First-principles data

| Crystal | Symmetry | Method | Result |
|---|---|---|---|
| CuP4S3Br | Cmce | r²SCAN + SOC | spin splitting of the valence band 0.00 meV; spin-splitting parameter α of the valence band 0.00 eV Å; conduction-band spin splitting Δ_c 0.00 meV; spin-splitting strength α in the conduction band 0.00 eV Å |
| C12H24N2O2 | P21/c | r²SCAN + SOC | spin splitting of the valence band 0.00 meV; spin-splitting parameter α of the valence band 0.00 eV Å; conduction-band spin splitting Δ_c 0.00 meV; spin-splitting strength α in the conduction band 0.00 eV Å |
| cesium niobium fluoride (CsNbF6) | R-3 | r²SCAN + SOC | spin splitting of the valence band 0.00 meV; spin-splitting parameter α of the valence band 0.00 eV Å; Δ_SO (conduction band) 0.13 eV; conduction-band spin splitting Δ_c 0.00 meV; spin-splitting strength α in the conduction band 0.00 eV Å |
| Cs3AcSb2O6 | P-3m1 | r²SCAN + SOC | spin splitting of the valence band 0.00 meV; spin-splitting parameter α of the valence band 0.00 eV Å; conduction-band spin splitting Δ_c 0.00 meV; spin-splitting strength α in the conduction band 0.00 eV Å |